Formula & Symmetry & Case & Method & Remark & Result \\
\hline
diamond cubic Si & - & defect pair of a sodium interstitial and a substitutional platinum impurity, ground-state configuration in each charge state & HSE06 & the spin is unsure & relaxation volume in charge state -1 with the Fermi level at the valence band maximum 12.2 Å^3; relaxation volume for q = -1, E_F at the CBM 15.0 Å^3; lower bound over defect orientations of the formation energy change per unit tensile biaxial strain in the (001) plane, charge -1, Fermi level at VBM -259 meV/%; max. slope of formation energy vs. (001) biaxial tensile strain across orientational variants of the defect, q = -1, E_F = VBM -11 meV/%; strain derivative of the defect formation energy for uniaxial stress along [110] (tensile strain positive), charge state -1, E_F at the VBM, minimum over defect orientations -127 meV/%; max. dE_f/dε over orientations (uniaxial stress ∥ [110], tensile ε > 0, q = -1, E_F = E_VBM) -5 meV/% \\
Ta4N3 & I4/mmm & H migration by the interstitial mechanism, no tunneling, in the fastest direction, within the (001) plane & PBEsol + harmonic transition-state theory on rescaled r2SCAN geometries and vibrations & not checked against measurements & common logarithm of the diffusion constant in m² s⁻¹ at 100 °C -49.8; common logarithm of the diffusion constant in m² s⁻¹ at 400 °C -30.0; common logarithm of the diffusion constant in m² s⁻¹ at 800 °C -20.9; diffusion E_a (local Arrhenius slope, 400 °C) 3.28 eV; common logarithm of the diffusion frequency factor D₀ in m²/s at 400 °C -5.5 \\
GaN(0001) with a 3:1 OH:H₂O termination of the top-layer Ga atoms & - & reaction O-H* + ZnEt2 → O-ZnEt* + C2H6 (first ligand exchange), 1.05 nm² slab cell & HSE06-D3(BJ)//r2SCAN+rVV10 & r2SCAN+rVV10 missed its lab check on barriers; a higher saddle may lie on the way; other bonds change too; the polar slab has an unscreened field; the saddle covers only a later part of the step & activation energy from the start of the reaction path 0.05 eV; TS energy vs. separated reactants -2.44 eV; overall kinetic barrier for reaction and desorption (largest cumulative climb between any state and a later one) 0.24 eV \\
Ir(111) with 8.8 F/nm² on the terrace & - & etch step *IrF5 + *F → IrF6(g) (the Ir is an adatom, and takes F from the terrace), lateral cell area of 1.02 nm² & rev-vdW-DF2//r2SCAN+rVV10 & not checked against measurements; a lower path may exist; the open-shell product is less sure; the path was followed in a higher electronic state & overall barrier height with desorption, max(E_j − E_i) for state j after state i 2.37 eV \\
rupture of the Si–N linkage upon H₂F₃⁻ attack on Si(OH)₂F–NHSiH₃ (a molecular model of silicon nitride) in aqueous media & - & 3 additional explicit water molecules, 1 M etchant, associative mechanism & ωB97M-V/SMD//B3LYP-D4 & this method missed its lab check; ωB97M-V's Si-N barriers are far below those from measured etch rates & Gibbs free energy barrier at 25 °C (largest rise from the reactants or any preceding minimum) 41.4 kJ mol⁻¹; log10 of the Eyring rate constant per bond (s⁻¹) at 25 °C and 1 M etchant 5.5; Eyring log(k_2/M⁻¹ s⁻¹) per bond at 25 °C and infinite dilution 5.5 \\
α-Al₂O₃(11̄02) (initially bare) after replacement of 8.2 O/nm² with 2 F per O & - & lateral cell area of 1.22 nm² & r2SCAN+rVV10 & a rebuilt layer, which a real surface needn't reach & mean net atomic charge (Bader) before modification, surface Al that gains 2 added F neighbors 2.58 e; q_Al from Bader analysis, averaged over surface Al with 2 bonded added F, after modification 2.61 e; d_bb(Al–O), mean over intact back bonds, before modification, surface Al bonded to 2 added F 1.891 Å; mean bond distance from surface Al carrying 2 added F to its back-bonded O neighbours, intact bonds, after modification 1.904 Å \\
reaction Ru(tmm)(CO)3* → Ru(CH2C(CH)CH2)(CO)3* + H* on Al-terminated RuAl(100) precovered with 22.3 Ru per nm² & - & 1.61 nm² cell, tmm: trimethylenemethane & r2SCAN+rVV10//rev-vdW-DF2 & the same calculation in rev-vdW-DF2 missed its lab check on clean surfaces' barriers; the program warned about an electronic state; the search may have missed a lower arrangement of the layer; it binds differently on the clean surface & transition-state energy relative to that on the clean surface, both referenced to the gas phase -4.96 eV \\
fluorinated anatase TiO2(001), with 4.7 terminal F per nm² & - & recoil ejection of Ti from the surface, Ti recoil perpendicular to and away from the surface, site 1.67 Å below the outermost atom, 5 Ti–O surface bonds, cell area 1.28 nm², 0 K & PBEsol on r2SCAN geometries & not checked against measurements; the free atom's calculated spin isn't the real one's & energy to remove a neutral Ti atom to infinity without relaxation 22.42 eV \\
the aqueous cleavage of the Ti-O bond of Ti(OH)3-OTi(OH)3 (a cluster model of TiO2) by water & - & 2 further explicit waters, in pure water, hydrolysis & PBE0-D3(BJ)/SMD//B3LYP-D4 & this method missed its lab check; the metal has fewer neighbors than in many solids, so may react far more easily than its film; the metal may hold too few waters; ωB97M-V's barriers on metals are below measured ones; forms with a further bridge, which can be much lower, were left out & Gibbs free energy barrier at 25 °C (largest rise from the reactants or any preceding minimum) 52.0 kJ mol⁻¹; log₁₀(k_TST/s⁻¹) per bond (pure H₂O, 25 °C) 3.7 \\
Al(Me-amd)(CH3)2 adsorbed on Al/Cu-terminated θ-CuAl2(101) & - & Me-amd: N,N'-dimethylacetamidinate & detailed balance with unit sticking on rev-vdW-DF2 & this method missed its lab check on binding energies & log10(k_d/s⁻¹) for desorption at 200 °C 5.8; log10(k_d/s⁻¹) for desorption at 300 °C 8.2; log10(k_d/s⁻¹) for desorption at 400 °C 9.8 \\
amorphous In-Ga-Zn oxide (In:Ga:Zn = 1:1:2) & - & O atom (bonded to 1 In, 1 Ga and 2 Zn; 2.64 Å from the defect) at an O vacancy holding one H (charge -1; as H on metal; the missing O was bonded to 2 In and 2 Zn; nearest metals Zn at 1.7 Å, Zn at 2.0 Å, In at 2.1 Å, In at 2.1 Å and In at 3.1 Å) & r2SCAN & such values missed their lab check; a learned potential made the glass; it may ionize in a larger cell; metals trap two of the electrons, and in HSE06 such forms are almost never as stable as charge +1 & ¹⁷O quadrupolar coupling constant C_Q -3.85 MHz; EFG tensor asymmetry 0.20 \\
amorphous Ga-Zn oxide (Ga:Zn = 1:1) & - & Zn atom (with a share of the trapped electrons; neighbours O at 1.87, 2.13 and 2.18 Å; nearest metal Ga at 2.48 Å; 1.41 Å from the defect) at an O vacancy (charge 0; the missing O was bonded to 1 Ga and 2 Zn; nearest metals Zn at 1.4 Å, Ga at 1.7 Å, Zn at 1.9 Å, Ga at 3.1 Å and Ga at 3.4 Å) & r2SCAN ΔSCF & not checked against measurements; a learned potential made the glass & Zn 2p XPS binding energy shift vs. the mean over Zn atoms in the defect-free film 0.31 eV \\
amorphous Si3N4 with 4.3 NH2 and 4.3 NH per nm² & - & etch step (*N)2(*NH)Si(NH2) + HF(g) → (*N)(*NH)SiF(NH2) + *NH (HF breaking the Si-N back bond (to *N), with a neighbouring group of the surface as the proton's relay), at the Si that starts bonded to N at 1.71, N at 1.71, N at 1.81 and N at 1.85 Å, whose 1.85 Å bond breaks, 1.16 nm² cell & RPBE//r2SCAN+rVV10 & r2SCAN+rVV10 missed its lab check on barriers; a higher saddle may lie on the way; its edge-sharing tetrahedra may be unusually reactive; one patch of a glass that a learned potential made; one site of one small amorphous model; the saddle covers only a later part of the step; the surface is metastable, as it has a lower form & E_act (from an intermediate) 1.06 eV; E_TS (relative to separated reactants) 0.47 eV \\
pristine W(110) & - & intact adsorbed NF3, θ = 0.88 nm⁻² & r2SCAN on r2SCAN+rVV10 geometries & at best metastable, as a reacted form is lower & surface work function in the presence of the adsorbate 4.72 eV \\
Ru(0001) with 1.0 I/nm² on the terrace & - & etch step *RuI + *I → RuI2(g) (the Ru is an adatom, and takes I from the terrace), lateral cell area of 1.01 nm² & RPBE//r2SCAN+rVV10 & not checked against measurements; its electronic state is in doubt; the initial surface has a lower form; the open-shell product is less sure & overall barrier height with desorption, max(E_j − E_i) for state j after state i 4.21 eV \\
wurtzite ZnO(101̄0) face after fluorination to 11.9 F atoms per nm² & - & C atom (bonded to H and 2 C) of intact adsorbed hexafluoroacetylacetone (enol), θ = 0.75 nm⁻² & HSE06 ΔSCF on r2SCAN+rVV10 geometries & its lab check passed, but had no case like this; the surface is metastable, as it has a lower form; at best metastable, as a reacted form is lower; a bond of the surface opens; less sure, as electrons probably drifted into a level that the hole pulls down & C 1s core ionization energy (relative to the vacuum level of the surface with no adsorbate, calibrated using one experimental peak) 292.15 eV \\
transfer of one hydrogen atom from AlH(CH₃)₂* to the surface, leaving Al(CH₃)₂*, on Cl-modified NiAl(110) (Al/Ni-terminated, 7.5 preadsorbed Cl/nm²) & - & simulation cell of 0.94 nm² in the surface plane & optB88-vdW//rev-vdW-DF2 & this method puts whole depositions too far uphill; the layer rearranges into a higher form than its reference, and a lower one may exist & Δ_rE for separately adsorbed species -0.21 eV \\
single F atom inserted into amorphous Ta₃₆Si₁₄N₅₀ & - & one amorphous cell, energetically most favourable site, Ta 2.14 Å, Ta 2.21 Å, N 2.57 Å nearby, zero-point energy excluded & PBEsol on rescaled r2SCAN geometries & not checked against measurements; a most stable site has a host atom moved to another place, and a lower one may have been missed; a learned potential made the glass & solution energy per atom at the energetically most favourable site, relative to F₂(g) -4.03 eV \\
single molybdenum adatom on gold (111) subjected to 1.5% in-plane biaxial compression & - & - & r2SCAN+rVV10 & - & closest Au separation at the diffusion saddle point (lowest-barrier hop) 2.68 Å; height above the topmost atom of the clean surface at the saddle point of the lowest-barrier hop 2.09 Å; Bader charge at the saddle point of the lowest-barrier hop 0.69 e; absolute value of the Hirshfeld-projected spin moment on the adatom, easiest-hop TS 4.22 μB \\
zircon (ZrSiO₄) & - & defect pair of an yttrium-for-zirconium substitution and an aluminum-for-silicon substitution, charge -1, spin 1/2, about Cs symmetry, nucleus: Y with 8 O at 2.18 to 2.41 Å, part of the defect, 2.3 Å from the atom with the most spin & DD-PBE0 on HSE06 geometries & the isotropic part lacks core polarization & isotropic hyperfine constant a of yttrium-89 4.52 MHz; axial component b of the ⁸⁹Y hyperfine tensor (where A∥ = a + 2b) 0.23 MHz \\
amorphous phase of HfAl₂O₅ & - & reaction Al-O + H2 → Al-H + H-O of one molecule with one Al-O bond, local geometry of one bond selected for a low transition state: length 1.8 Å, Al–O–Al angles involving it 120° and 131°, 4 O nearest neighbours at the attacked Al, 3 Al at the leaving O & transition-state theory on r2SCAN+rVV10 & not checked against measurements; a learned potential made the glass; other bonds change too; the search is unsure in glasses with a metal; rough, as the saddle's unstable mode wasn't resolved; no tunnelling or back reaction & log10 of the rate constant in s⁻¹ from the pre-reaction complex at 400 °C 11.0; log10 of the rate constant in s⁻¹ from the pre-reaction complex at 900 °C 11.5 \\
gas-phase dissociative electron attachment e⁻ + PtMe3(NH2) → PtMe2(NH2)⁻ + CH3 & - & - & PBE0-D3(BJ)//ωB97X-D3(BJ) & not checked against measurements & thermodynamic threshold (T = 0 K) 0.02 eV \\
B-Nb₂O₅ & - & lanthanum-for-niobium substitution, best-case growth conditions for incorporation, μ_La = -8.87 eV and μ_Nb = -7.36 eV with the elemental standard states as zero & r2SCAN with HSE06 band edges & not converged with the cell's size; not checked against measurements & formation energy at the VBM for charge state +2 1.23 eV; formation energy at the VBM for charge state +1 2.57 eV; formation energy at the VBM for charge state 0 4.05 eV; formation energy at the VBM for charge state -1 6.26 eV; formation energy at the VBM for charge state -2 7.53 eV; defect formation energy at mid-gap 3.46 eV \\
hydroxylated β-Ga2O3(010), with 5.8 terminal OH and 5.8 bridging OH per nm² & - & Ti atom (in Cl3Ti; bonded to 3 Cl, and to 3 O of the surface) of the adsorbed product of the step O-H* + TiCl4 → O-TiCl3* + HCl, coverage 0.73 per nm² & HSE06 ΔSCF on r2SCAN+rVV10 geometries & not checked against measurements; the product may have lower forms; less sure, as electrons probably drifted into a level that the hole pulls down; less sure for a transition metal in a compound & Ti 2p3/2 CLS relative to Ti coordinated to 4 Cl in an isolated TiCl₄ molecule -1.25 eV \\